Simulation summary

1. orthorhombic In3Ir3NbTa2 (Amm2): PET-MAD-S 1.6 (machine-learned potential) formation energy -0.3 eV/atom
2. monoclinic AlCuSSe (C2/m): RPA@r2SCAN formation energy -0.8 eV/atom